Simulation summary

revTPSS run on orthorhombic SnTaV₂ (No. 63), -2.25% biaxial strain in the (001) plane finished: density of states within about 0.2 eV of the Fermi energy = 0.889 states/eV per atom
PBEsol run on rhombohedral AgBa₂P (No. 166) (remark: doubtful) finished: static εr = 18.3